Calculated properties

| formula | theory | remark | Si-H bond length in the transition state (breaking bond) [Å] | r(H···F) of the newly forming bond in the transition structure [Å] | abs(ν_imag) at the TS, rigid slab [cm^-1] | q_ads(TS), net Bader charge [e] | zero-point vibrational energy correction to the forward reaction barrier [eV] |
|---|---|---|---|---|---|---|---|
| reaction SiH4* + F* → SiH3* + HF* on the Si/Ti-terminated Ti5Si3(0001) surface | rev-vdW-DF2 | the program warned about an electronic state; a lower path, on which other bonds change too, may exist; a much lower path may exist | 1.89 | 1.13 | 782 | -1.14 | -0.08 |